Computed values

compound; symmetry; system; method; remark; E_form [eV]
Bi2AsSe; R-3m; V_Bi (q = 0), 28-atom simulation cell, with respect to the elemental phases; SevenNet-0 (machine-learned potential); doubtful: it relaxed to a cell whose proportions differ from the given one's by over 8%; -0.65
Cd3S2Te; P3m1; V_Cd (q = 0) (next to 4 S), 24-atom simulation cell, with respect to the elemental phases; r²SCAN; doubtful; 3.51
Pd8AgZn2; C2/m; H_i (q = 0), 33-atom simulation cell, with respect to the elemental phases; r²SCAN; -; -0.05
NbO-type tungsten mononitride; -; H_i (q = 0), N-rich environment, 48 atoms per supercell; HSE; doubtful: it includes the strain energy of another functional's geometry; 0.39
PdNi3Se6; R3; Pd_Ni (q = 0) (site 3 of 3), 30-atom simulation cell, with respect to the elemental phases; MACE-MPA-0 (machine-learned potential); -; 0.03
Zr3TiO; Pm-3m; V_Ti (q = 0), 35-atom simulation cell, with respect to the elemental phases; HSE; doubtful: it includes the strain energy of another functional's geometry; 2.66
TiNb3C2N2; I4/mmm; N_i (q = 0), 32-atom simulation cell, with respect to the elemental phases; OFR2; doubtful: it includes the strain energy of another functional's geometry; 2.96
Co3Pt; I4/mmm; neutral Pt vacancy, 32-atom cell, Co-rich; GGA-PBEsol; doubtful: it relaxed to a cell whose proportions differ from the given one's by over 8%; 2.41
In3Se2; Fdd2; In_Se (q = 0), In-rich environment, 30 atoms per supercell; GGA-PBEsol; -; 0.59
ScPt2Zn2Ga2; R-3m; Ga_Pt (q = 0), 28-atom simulation cell, with respect to the elemental phases; r²SCAN; -; 1.37
InGaAl3N5; Imm2; In_Al (q = 0) (site 1 of 3), 50-atom simulation cell, with respect to the elemental phases; GGA-PBEsol; -; 3.16
Ta2RuAl3; P6_3/mmc; Ta_Ru (q = 0), 36-atom simulation cell, with respect to the elemental phases; r2SCAN+D3(BJ)-ATM; -; 2.12
MgZn4; C2/m; neutral Mg vacancy, 30-atom cell, Zn-rich; PET-OMAD-S (machine-learned potential); -; 0.49
Ag3Ga2Al6; R-3m; N_i (q = 0), 44-atom simulation cell, with respect to the elemental phases; MACE-MPA-0 (machine-learned potential); -; -1.35
CdHg7S3Te5; P1; V_Hg (q = 0) (site 4 of 7), 32-atom simulation cell, with respect to the elemental phases; PET-MAD-S 1.6 (machine-learned potential); -; 1.42
Pt5S5Se3Te2; P3m1; neutral Se-on-Te antisite (site 2 of 2), 45-atom cell, from the pure elements; HSE06+D3(BJ); doubtful: it includes the strain energy of another functional's geometry; -0.10
YAl6; P4/nbm; O_i (q = 0), Al-rich environment, 28 atoms per supercell; LAK; doubtful: it includes the strain energy of another functional's geometry; -3.58
MgY2ZrO6; P2_1/c; V_O (q = 0) (site 2 of 3), 40-atom simulation cell, with respect to the elemental phases; MACE-MPA-0 (machine-learned potential); -; 6.23
SrMg11Ni; C2/m; V_Mg (q = 0) (next to 12 Mg, 1 Ni and 1 Sr), 52-atom simulation cell, with respect to the elemental phases; DFT-LDA; doubtful: it includes the strain energy of another functional's geometry; 0.96
CaIr2In7; I4/mmm; V_In (q = 0) (12-fold site), 30-atom simulation cell, with respect to the elemental phases; r²SCAN; -; 1.16
TaIrCoAl; R3m; H_i (q = 0), 32-atom simulation cell, with respect to the elemental phases; r²SCAN; doubtful: it includes the strain energy of another functional's geometry; 1.30
Pd6BiO8; Fm-3m; Bi_Pd (q = 0), 30-atom simulation cell, with respect to the elemental phases; HSE; doubtful: it includes the strain energy of another functional's geometry; -0.59
Y6Ge2SbSe3; P-1; Sb_Y (q = 0) (next to 1 Ge, 2 Sb and 3 Se), 36-atom simulation cell, with respect to the elemental phases; GGA-PBEsol; -; 3.15
Mo5CuAl2; P-4m2; Cu_Al (q = 0), 32-atom simulation cell, with respect to the elemental phases; HSE; doubtful: it includes the strain energy of another functional's geometry; 1.48